First-principles data

Cu2Co5 [Immm, orthorhombic] was studied in r2SCAN meta-GGA, where its formation energy per atom equals 0.1 eV/atom.
PtW8 [I4/mmm, tetragonal] was studied in rMS-RPBEl, where its formation energy per atom equals 0.1 eV/atom.
AgCuAl2S4 [I-42m] was studied in HSE06 hybrid DFT, where its formation energy per atom equals -0.9 eV/atom.
Within OFR2, Al6NbTa [Cmmm, orthorhombic] (remark: doubtful: it includes the strain energy of another functional's geometry) is found to have a formation energy per atom of -0.4 eV/atom.
Mn2Cu2TeO6 [C2/m, monoclinic] was studied in HSE06 hybrid DFT (remark: not the ground state), where its formation energy per atom equals -1.1 eV/atom.
Within BLYP, Pb4Cu2VZr [P4mm, tetragonal] is found to have a formation energy per atom of 0.3 eV/atom.
Within DFT-LDA, phosphorus pentaselenide [C2/m, monoclinic] (remark: doubtful: it includes the strain energy of another functional's geometry) is found to have a formation energy per atom of 0.0 eV/atom.
Within MACE-MPA-0 (machine-learned potential), MgCu2TiSe4 [I-4] is found to have a formation energy per atom of -0.7 eV/atom.
Ac2SeTeBr2 [P-3m1, trigonal] was studied in r2SCAN meta-GGA, where its formation energy per atom equals -2.0 eV/atom.
Within HSE06 hybrid DFT, MoMn2N [P-6m2, hexagonal] (remark: doubtful: it includes the strain energy of another functional's geometry) is found to have a formation energy per atom of 0.6 eV/atom.
Within r2SCAN meta-GGA, AlInHf4 [Cmmm, orthorhombic] is found to have a formation energy per atom of -0.2 eV/atom.
In2Pb2O5 [Immm, orthorhombic] was studied in DFT (PBEsol), where its formation energy per atom equals -1.0 eV/atom.
Within BEEF-vdW, LuSeH [P-6m2, hexagonal] is found to have a formation energy per atom of -1.3 eV/atom.
Within DFT (PBEsol), PdNiGe2 [P21/m, monoclinic] is found to have a formation energy per atom of -0.3 eV/atom.
Within r2SCAN meta-GGA, BiAuSr2O6 [C2/m, monoclinic] is found to have a formation energy per atom of -1.8 eV/atom.
Within DFT (PBEsol), W2TiCr2N5 [P-6m2, hexagonal] (P-6m2 order with 10% unlike pairs) is found to have a formation energy per atom of -0.8 eV/atom.
Within DFT-LDA, In2BaB2O7 [Cmcm, orthorhombic] (remark: doubtful: it includes the strain energy of another functional's geometry) is found to have a formation energy per atom of -2.4 eV/atom.
Within DFT (PBEsol), AlIn3GaN5 [Imm2, orthorhombic] is found to have a formation energy per atom of -0.3 eV/atom.
MgZn3Te4 [P3m1] was studied in r²SCAN+D4, where its formation energy per atom equals -0.7 eV/atom.
C2H4N2Te2 [P21/c, monoclinic] was studied in MS1 (remark: doubtful: it includes the strain energy of another functional's geometry), where its formation energy per atom equals 0.3 eV/atom.
Ga5Sb3N5As3 [Pm, monoclinic] was studied in r2SCAN meta-GGA, where its formation energy per atom equals 0.2 eV/atom.
Ga2Ag2La [I4/mmm, tetragonal] was studied in PET-MAD-S 1.6 (machine-learned potential), where its formation energy per atom equals -0.5 eV/atom.
Cs2Zn2AsP [P-6m2] was studied in DFT (PBEsol), where its formation energy per atom equals -0.4 eV/atom.
BiCaSe2F [P4/nmm, tetragonal] was studied in SevenNet-l3i5 (machine-learned potential), where its formation energy per atom equals -1.7 eV/atom.